Task: estimate the r²SCAN+U result for rhombohedral TlV(SO$_4$)$_2$ in R$\bar{3}$.
Answer: electron DOS mass m$_{de}$ 5.5 m_0, conduction band effective density of states N$_c$ at room temperature 3.2e+20 per cm³, separation between the lowest conduction band and the next one of the same spin 1.96 eV, separation between the spin-up and spin-down conduction band minima 1.30 eV, hole effective mass 6.2 m_0 and hole DOS mass m$_{dh}$ 8.2 m_0

Task: estimate the DFT (r2SCAN) result for rhombohedral Sn$_3$W(PO$_4$)$_6$ in R3.
Answer: per-atom electron population of the occupied Sn(5s) states 0.6, VBM-referenced center of mass of the occupied Sn 5s partial DOS -8.41 eV, per-atom electron population of the occupied Sn(5p) states 0.9, VBM-referenced center of mass of the occupied Sn 5p partial DOS -5.67 eV, per-atom electron population of the occupied W(5d) states 3.1 and VBM-referenced center of mass of the occupied W 5d partial DOS -5.36 eV

Q: What does r²SCAN + spin-orbit coupling give for trigonal Ac$_2$PH$_2$Br in P$\bar{3}$m1?
A: The energy separation of the spin-split valence bands is 0.00 meV, the k-linear spin-splitting coefficient of the valence band is 0.00 eV Å, the conduction band spin-splitting energy is 0.00 meV and the conduction-band spin-splitting constant α is 0.00 eV Å.

Q: What does DFT (r2SCAN) give for tetragonal FeZnAl$_2$ in P4/mmm?
A: The volume per atom is 13.2 Å³ per atom.

Task: estimate the DFT (r2SCAN) result for tetragonal Y$_4$PtAg$_3$ in P4/mmm.
Answer: bare intraband plasma frequency ħω_p 5.10 eV, smallest principal Drude plasma energy ħω_p 4.92 eV, first (lowest) plasmon energy 11.54 eV, quasi-static Q$_{LSPR}$ (−ε$_1$/ε$_2$) at 633 nm 0.63, opaque-surface solar absorptance α$_{sol}$ 38 % and T$_{vis}$ of a 10 nm film 53 %

Task: estimate the DFT (r2SCAN) result for La2Ag6Zn3 in P-62m.
Answer: real part ε$_1$ of the complex permittivity for 633 nm light -11 and optical dielectric constant (imaginary part, 633 nm) 13

Task: estimate the DFT (r2SCAN) result for CaScPdPt in F-43m.
Answer: elastic constant C$_{11}$ 141 GPa, elastic constant C$_{12}$ 80.5 GPa and elastic constant C$_{44}$ 32.2 GPa

Q: What does DFT (r2SCAN) give for cubic AgIn$_7$ in Fm$\bar{3}$m?
A: The avg. Bader charge (Ag) is -0.21 e and the avg. Bader charge (In) is 0.03 e.